a Th<sub>2</sub>Se<sub>3</sub>(103) slab (space group Pnma, no. 62) was studied in r²SCAN, where its electron work function equals 3.5 eV.
Within r²SCAN, a FePd<sub>6</sub>Au(112) slab (space group P4/mmm, no. 123) is found to have an electron work function of 5.0 eV.
Within r²SCAN, a SrTh<sub>2</sub>H<sub>6</sub>(031) slab (space group Immm, no. 71) is found to have an electron work function of 2.5 eV.
Within r²SCAN, a Fe<sub>2</sub>CoGe(110) slab (space group F-43m, no. 216) is found to have an electron work function of 4.6 eV.
Within r²SCAN, the (110) surface of ScIr3B (space group Pm-3m) is found to have an electron work function of 4.7 eV.
a CoNi<sub>2</sub>(01-11) slab (space group P-3m1, no. 164) was studied in r²SCAN, where its electron work function equals 5.0 eV.
The (112) surface of TiNiP (space group Pnma) (no spin) was studied in r²SCAN, where its electron work function equals 4.4 eV.
a CrB-type NiB(111) slab (no spin) was studied in r²SCAN, where its electron work function equals 5.3 eV.